Computed values

crystal, theory, remark, energy difference ΔE with respect to the P3221 phase [meV atom⁻¹]
wurtzite HgS, r2SCAN, doubtful: it includes the strain energy of another functional's geometry, 19.22